Calculated properties

1. clean monoclinic HfO2(-111) slab, C atom (in C4H10N; bonded to 3 H and C; one of 2 alike) of the adsorbed product of the step SiH2(NEt2)2 → SiH2(NEt2)* + NEt2*, adsorbed at an areal density of 0.76/nm²: r²SCAN ΔSCF on r²SCAN+rVV10 geometries (remark: not checked against measurements; the product may have lower forms) core-level C 1s binding-energy shift (relative to C bonded to 3 H and C in gaseous SiH2(NEt2)2) -0.75 eV, initial-state part of the C 1s shift (relative to C bonded to 3 H and C in gaseous SiH2(NEt2)2) 0.31 eV, final-state (screening) part of the C 1s shift (relative to C bonded to 3 H and C in gaseous SiH2(NEt2)2) -1.06 eV
2. SiO2 on 4H-SiC(11-20), C atom (bonded to 3 Si at 1.77 to 1.79 Å; 2.1 Å from the defect's centre; 2.0 Å into the 4H-SiC from the interface) at a Si vacancy (charge -2; spin moment 2 μB; 3.8 Å into the 4H-SiC from the interface) in a stack: r²SCAN ΔSCF on HSE06 geometries (remark: atoms' shifts narrowly missed their lab check; one small model of the interface; the mean of any spin-split line) core-level C 1s binding-energy shift (relative to the mean line inside the 4H-SiC without the defect) -2.54 eV
3. β-Si3N4(0001) surface with 6.0 NH2 and 6.0 NH groups per nm², C atom (in a molecule with no bond to the surface; bonded to 3 H and C; one of 8 alike) of intact adsorbed Hf(NEt2)4, adsorbed at an areal density of 0.67/nm²: PBEsol ΔSCF on r²SCAN+rVV10 geometries (remark: not checked against measurements) core-level C 1s binding-energy shift (relative to C bonded to 3 H and C in gaseous Hf(NEt2)4) -0.82 eV
4. amorphous SiO2 with a surface OH density of 4.1 nm⁻², C atom (in a molecule with no bond to the surface; bonded to 3 H and Si; one of 3 alike) of intact adsorbed SiMe3F, adsorbed at an areal density of 0.69/nm²: r²SCAN ΔSCF on r²SCAN+rVV10 geometries (remark: not checked against measurements; one small patch, and a learned potential made the glass; the surface is metastable, as it has a lower form) core-level C 1s binding-energy shift (relative to C bonded to 3 H and Si in gaseous SiMe3F) -0.80 eV, initial-state part of the C 1s shift (relative to C bonded to 3 H and Si in gaseous SiMe3F) 0.02 eV, final-state (screening) part of the C 1s shift (relative to C bonded to 3 H and Si in gaseous SiMe3F) -0.82 eV
5. hydroxyl-covered (0001) face of alpha-Al2O3 bearing 15.3 bridged OH groups per square nanometre, C atom (in a molecule with no bond to the surface; bonded to H, 2 C and Ru; one of 5 alike) of intact adsorbed (2,4-dimethylpentadienyl)(ethylcyclopentadienyl)ruthenium, adsorbed at an areal density of 0.73/nm²: HSE06 ΔSCF on r²SCAN+rVV10 geometries (remark: not checked against measurements) core-level C 1s binding-energy shift (relative to C bonded to H, 2 C and Ru in gaseous Ru(EtCp)(dmpd), a mean over 5 such atoms) -0.88 eV
6. bare Al(111), C atom (in C11H10Co2O5; bonded to 3 H and C; one of 3 alike) of the adsorbed product of the step CCTBA → CO* + C11H10Co2O5* (CCTBA dissociates at its Co-C bond), coverage 0.91 per nm²: r²SCAN ΔSCF on r²SCAN+rVV10 geometries (remark: not checked against measurements; the product may have lower forms) core-level C 1s binding-energy shift (relative to C bonded to 3 H and C in gaseous CCTBA, after adding the adsorbate-free surface's work function) -1.76 eV, initial-state part of the C 1s shift (relative to C bonded to 3 H and C in gaseous CCTBA, after adding the adsorbate-free surface's work function) -0.12 eV, final-state (screening) part of the C 1s shift (relative to C bonded to 3 H and C in gaseous CCTBA, after adding the adsorbate-free surface's work function) -1.64 eV
7. adsorbate-free Ru(0001), C atom (bonded to 2 H, C and Si) of intact adsorbed Si(nPr)(OMe)3, adsorbed at an areal density of 0.63/nm²: PBEsol ΔSCF on r²SCAN+rVV10 geometries (remark: not checked against measurements) core-level C 1s binding-energy shift (relative to C bonded to 2 H, C and Si in gaseous Si(nPr)(OMe)3, after adding the adsorbate-free surface's work function) -0.45 eV
8. adsorbate-free Cu(111), C atom (bonded to H, O and 2 C; C-O 1.44 Å, C-C 1.51 Å; one of 3 alike) of intact adsorbed Ti(OiPr)4, adsorbed at an areal density of 0.67/nm²: RPBE ΔSCF on r²SCAN+rVV10 geometries (remark: not checked against measurements) core-level C 1s binding-energy shift (relative to C bonded to H, O and 2 C in gaseous Ti(OiPr)4, after adding the adsorbate-free surface's work function) -0.62 eV